Simulation summary

In2GaAl3N3As3 (space group Cm, monoclinic) by r2SCAN -> mean distance from the N site to its 4 nearest neighbours 2.141 Å
InGa5N3Sb3 (space group Cm) by PBEsol -> mean distance from the N site to its 4 nearest neighbours 1.986 Å
In8N5As3 (space group Pm, monoclinic) by PBE -> mean distance from the N site to its 4 nearest neighbours 2.247 Å
In4Ga2N3As3 (space group Cm, monoclinic) by PBEsol -> mean distance from the N site to its 4 nearest neighbours 2.168 Å
Ga4AlNSb4 (space group Cm, monoclinic) by PBE -> mean distance from the N site to its 4 nearest neighbours 2.138 Å
InAl3NAs3 (space group Cm, monoclinic) by PBE -> mean distance from the N site to its 4 nearest neighbours 2.255 Å
In4GaNSb4 (space group Cm, monoclinic) by r2SCAN -> mean distance from the N site to its 4 nearest neighbours 2.237 Å
Ga3PNSb (space group Cm) by PBEsol -> mean distance from the N site to its 4 nearest neighbours 2.028 Å
In4Al2N3Sb3 (space group Cm, monoclinic) by r2SCAN -> mean distance from the N site to its 4 nearest neighbours 2.126 Å
Zn3N2O8 (space group P21/c, monoclinic) by PBEsol -> mean distance from the N site to its 4 nearest neighbours 1.382 Å
In4P2NSb (space group Cm, monoclinic) by r2SCAN -> mean distance from the N site to its 4 nearest neighbours 2.250 Å
Ga5AlNSb5 (space group Cm, monoclinic) by PBE -> mean distance from the N site to its 4 nearest neighbours 2.167 Å
InGa5N2As4 (space group Pm) by PBEsol -> mean distance from the N site to its 4 nearest neighbours 2.112 Å
Al3In2N3Sb2 (space group Cm, monoclinic) by PBEsol -> mean distance from the N site to its 4 nearest neighbours 2.095 Å
InAl5N6 (space group Cm, monoclinic) by PBE -> mean distance from the N site to its 4 nearest neighbours 1.955 Å
In3Ga2AlN6 (space group Cm) by PBE -> mean distance from the N site to its 4 nearest neighbours 2.071 Å